Calculated properties

r2SCAN+rVV10 gives a short-circuited Ag(111)/Hf0.5Zr0.5O2(001)/Ag(111) capacitor with a polar Pca2_1 film (8 cation planes thick, ordered alloy, fcc Ag strained to fit the film, abrupt single-domain model, polarization counted from cubic fluorite, at the interface that the polarization points toward) (remark: not checked against measurements) an areal density of Hf(film)–Ag(electrode) contacts of 11.4 per nm², a minimum d(Hf–Ag) across the interface (film Hf, electrode Ag) of 2.96 Å and an average Hf–Ag contact length (Hf in the film, Ag in the electrode) of 3.26 Å.